DFT results

With r2SCAN+rVV10, we obtain for Cu (111) on top of Mo-terminated MoB2 (0001) (rhombohedral MoB2 structure) a work of separation of 3.87 J/m², a work of adhesion (at most twice the metal's surface energy) of 3.71 J/m², a contact angle of 0 degrees and a spacing of 2.21 Å.
With r2SCAN with HSE06 band edges, we obtain for a largely disordered LaPd/HfSiO4 gate stack, with 2 interfacial O atoms per nm² (remark: a learned potential made the glass; doubtful) a hole barrier of 4.96 eV.
With r2SCAN+rVV10, we obtain for Pm-3n Mo3Ge(111) on Pbcn W2C(101) a work of separation of 5.40 J/m², a shortest distance across of 2.10 Å and a contact potential of -0.27 eV.
Calculations on PtCoO2 (0001)/ZrS2 (0001) with r2SCAN+rVV10 (remark: this method failed a lab check: work of separation) yield a work of separation of 2.68 J/m².
Calculations on SrxMg1−xO (x = 0.8) deposited on GaN with r2SCAN with hybrid band edges (remark: a learned potential made the glass; this method failed a lab check: barrier for electrons) yield an electron barrier of 1.202 eV.
Calculations on P63/mmc WB2(10-12) on I41/amd ScVO4(110) with r2SCAN+rVV10 with HSE06 band edges (remark: this method failed a lab check: a barrier's change between two metals on one substrate) yield an electron barrier of 0.38 eV and a hole barrier of 3.76 eV.
Calculations on MgGeP2 (110)/AgGaSe2 (110), fit 2 with r2SCAN+rVV10 yield a work of separation of 0.88 J/m², a shortest distance across of 2.28 Å and an interface dipole of -0.10 eV.
Calculations on a Ni2Si/Si (001) Schottky junction, with Ti segregation with r²SCAN yield an interface energy of 0.75 J/m².
Calculations on an YNi/AlGaN2 (0001) Schottky junction with r2SCAN with HSE06 band edges (remark: this method failed its lab check) yield an electron barrier of 1.00 eV and a hole barrier of 3.19 eV.
With r2SCAN+rVV10, we obtain for LiPb (11-20)/In2O3 (110) a shortest distance across of 1.81 Å and an interface dipole of -0.51 eV.
Calculations on trigonal SiO2 (10-10)/Ru (0001) with r2SCAN+rVV10 (remark: this method missed its lab check) yield a static permittivity of the film's bulk crystal along the normal of 4.51 and an electronic permittivity of the film's bulk crystal along the normal of 2.43.
Calculations on a Nb5Si3/CdZnTe2 (001) Schottky junction with r2SCAN with HSE06 band edges (remark: this method failed its lab check) yield an electron barrier of 1.17 eV and a hole barrier of 0.31 eV.
With a dielectric-dependent hybrid with spin–orbit coupling, we obtain for LaAl0.5In0.5O3/Ba0.5Pb0.5Sn0.25Ti0.75O3 on SrTiO3(001) a hole barrier from the first layer into the second of -0.987 eV, a calculated first layer's gap of 6.431 eV and a calculated second layer's gap of 2.734 eV.
Calculations on WSi2N4 on MoTeS with HSE06 with r2SCAN's spin-orbit shift yield a calculated lower sheet's gap of 1.490 eV and a calculated upper sheet's gap of 2.730 eV.
With r2SCAN+rVV10 with HSE06 band edges, we obtain for P21/m TaSe3(10-2) on I-42d ZnSnP2(110) (remark: this method failed a lab check: a barrier's change between two metals on one substrate) an electron barrier of 1.36 eV and a hole barrier of 0.36 eV.
With r2SCAN+rVV10, we obtain for hexagonal BN (0001)/single-layer WSe2 (remark: an idealized interface; this method failed its lab check) an inverse interface capacitance with relaxed ions of 8.6 m²/F and an added equivalent oxide thickness with relaxed ions of 3.0 Å.